Compound & Symmetry & Case & Method & Remark & Isotropic ¹⁸³W hyperfine coupling a [MHz] \\
\hline
hafnium zirconate & #7 & vacancy–W complex (Va_Hf–W_Hf), polar orthorhombic phase, Hf and Zr in alternate (001) planes, charge -3, spin 1/2, about C1 symmetry, nucleus: W with 7 O at 1.82 to 2.32 Å, part of the defect and with the most spin & DD-PBE0 on HSE06 geometries & transition-metal guests' couplings missed their lab check; much of the isotropic part may be the PAW potential's error; the PAW potential made test molecules' isotropic parts too large; the orbital term is left out, and may be large; the isotropic part lacks core polarization & -194 \\